Calculated properties

formula & symmetry & system & functional & magnetic moment per atom [Bohr magnetons per atom] \\
\hline
MnFe & Cmmm, orthorhombic & +2.4% biaxial strain in the (010) plane, other dimensions held & HSE12s & 3.36 \\
Co$_4$Al$_3$Si & P4/mmm, tetragonal & at 10 GPa & DFT-r2SCAN & 0.19 \\